Compound, Symmetry, Theory, Maximum site-projected spin moment [Bohr magnetons]
α-Sr2VO4, "I4/mmm, No. 139", HSE06, 0.944
Mn2Cr3FeO8, R-3m, r²SCAN+rVV10, 4.038